Computed values

At the r²SCAN level, Sr2Al3Ge4 (space group Cmce) shows a mean Bader atomic volume of strontium of 18.3 Å³, a mean Bader atomic volume of aluminum of 11.7 Å³ and a mean Bader atomic volume of germanium of 29.8 Å³.
At the r2SCAN+rVV10 level, RbNCl (space group P2_1/c) shows a mean Bader atomic volume of rubidium of 28.6 Å³, a mean Bader atomic volume of nitrogen of 18.0 Å³ and a mean Bader atomic volume of chlorine of 39.9 Å³.
According to r²SCAN, Y3CSe (space group C2/c) has a mean Bader atomic volume of yttrium of 21.7 Å³, a mean Bader atomic volume of carbon of 21.9 Å³ and a mean Bader atomic volume of selenium of 31.8 Å³.
According to r2SCAN+rVV10, NaGaBr3 (space group P2_1/m) has a mean Bader atomic volume of sodium of 9.5 Å³, a mean Bader atomic volume of gallium of 16.1 Å³ and a mean Bader atomic volume of bromine of 40.4 Å³.